Simulation summary

Formula, Case, Theory, Remark, Shortest bond from adsorbate Si to surface Ta [Å], Shortest bond from adsorbate H to surface Ta [Å], Longest Si-H bond length within the adsorbate [Å], Si-Cl bond length within the adsorbate [Å]
SiH₂Cl adsorbate on Si-terminated TaSi₂(101̄2) bearing 17.7 Ta atoms nm⁻², surface cell area 1.53 nm², rev-vdW-DF2, an adsorbed state may be short-lived; the layer has a lower arrangement that the search missed, 2.57, 1.98, 1.85, 2.09